DFT results

GGA-PBEsol predicts that Be3CoO (No. 115) has a calculated density of 4.32 g/cm³, an energy above the lowest-energy combination of other phases of 134 meV atom⁻¹ and a DOS at the Fermi level of 0.27 per eV per atom. r2SCAN+rVV10 predicts that Al2HfSe5 (No. 186) has a calculated density of 5.47 g/cm³, an energy above the lowest-energy combination of other phases of 17 meV atom⁻¹ and an E_coh of 4.65 eV atom⁻¹. r2SCAN+rVV10 predicts that GeTe6Y2Zr (No. 193) has a calculated density of 5.29 g/cm³, an energy above the lowest-energy combination of other phases of 142 meV atom⁻¹ and an E_coh of 4.41 eV atom⁻¹. r²SCAN predicts that Fe3CoAl4 (P4/mmm) has a calculated density of 5.66 g/cm³, an energy above the lowest-energy combination of other phases of 43 meV atom⁻¹, an E_coh of 4.41 eV atom⁻¹ and a DOS at the Fermi level of 0.22 per eV per atom. r2SCAN+rVV10 gives SeSiTe (No. 14) a calculated density of 3.95 g/cm³, an energy above the lowest-energy combination of other phases of 23 meV atom⁻¹ and an E_coh of 3.61 eV atom⁻¹. r2SCAN+U predicts that Co3CuO4 (No. 5) has a calculated density of 6.51 g/cm³. r²SCAN gives ZnCrN2 (Pna21) a calculated density of 5.37 g/cm³, an E_coh of 4.05 eV atom⁻¹ and a DOS at the Fermi level of 0.081 per eV per atom. r2SCAN+rVV10 predicts that F2NNb (No. 61) has a calculated density of 4.57 g/cm³, an energy above the lowest-energy combination of other phases of 32 meV atom⁻¹ and an E_coh of 5.78 eV atom⁻¹. r2SCAN+rVV10 gives BiTa3 (No. 223) a calculated density of 16.51 g/cm³, an E_coh of 6.73 eV atom⁻¹ and a DOS at the Fermi level of 0.30 per eV per atom. r2SCAN+rVV10 predicts that Bi3Co (No. 13) (spin-paired calculation) has a calculated density of 10.31 g/cm³, an E_coh of 2.89 eV atom⁻¹ and a DOS at the Fermi level of 0.839 per eV per atom. r2SCAN+rVV10 predicts that ScNbOSe3 (P-1) has a calculated density of 5.28 g/cm³, an energy above the lowest-energy combination of other phases of 113 meV atom⁻¹, an E_coh of 5.43 eV atom⁻¹ and a DOS at the Fermi level of 0.13 per eV per atom. r2SCAN+rVV10 gives As6Ge3S (No. 8) a calculated density of 4.63 g/cm³, an energy above the lowest-energy combination of other phases of 18 meV atom⁻¹ and an E_coh of 3.46 eV atom⁻¹.